Simulation summary

HISS run on alpha-gallium mononitride, Hᵢ–O_N pair, total magnetic moment 0 μB for q = +2 and 1 μB for q = +1, metastable configuration at q = +2 (remark: one charge is never the lowest (negative U); the pair isn't bound at some charges; such barriers missed their lab check, and real ones can be far lower) finished: classical hole-capture energy barrier from the crossing of the configuration-coordinate curves, initial charge +1 = 1.59 eV
HISS run on monoclinic zirconium oxide in P2₁/c, point defect Cu_Zr, total magnetization (μB): 1 for q = 0, 0 for q = -1 (remark: the spin is unsure; a lower electronic state was found; the host also self-traps holes; from an extrapolated curve; such barriers missed their lab check, and real ones can be far lower) finished: classical hole-capture energy barrier from the crossing of the configuration-coordinate curves, initial charge -1 = 0.00 eV